TiFe$_{4}$S$_{4}$ [I4/m] was studied in HSE06 (remark: doubtful), where its magnetic moment equals 1.4 μB per atom.
MnCuF$_{6}$ [R$\bar{3}$] was studied in r2SCAN+rVV10 (remark: not the ground state), where its magnetic moment equals 0.5 μB per atom.
MgCuF$_{4}$ [P2$_{1}$/c] was studied in WC, where its magnetic moment equals 0.2 μB per atom.
Eu$_{2}$CdBi$_{2}$ [Cmc2$_{1}$] was studied in TASK, where its magnetic moment equals 2.8 μB per atom.